SevenNet-0 (machine-learned potential) predicts that AgAcPH (P4/nmm) has a formation energy per atom of -0.7 eV/atom. PBEsol predicts that FeNi2Cu (P4/mmm) has a formation energy per atom of 0.0 eV/atom. SCAN+rVV10 predicts that Rb4HIBr2 (P2/m) has a formation energy per atom of -1.6 eV/atom. HSE06 predicts that V3Cr5 (P4/mmm) has a formation energy per atom of 0.5 eV/atom. PET-OMat-S (machine-learned potential) gives Rh2AgGe (P4/mmm) a formation energy per atom of -0.1 eV/atom. MACE-MPA-0 (machine-learned potential) gives LaIrRh (Imma) a formation energy per atom of -0.7 eV/atom. r2SCAN predicts that Ag3AuTe2 (R32) has a formation energy per atom of 0.0 eV/atom. HSE06 gives CdZrSeO6 (P312) a formation energy per atom of -1.6 eV/atom.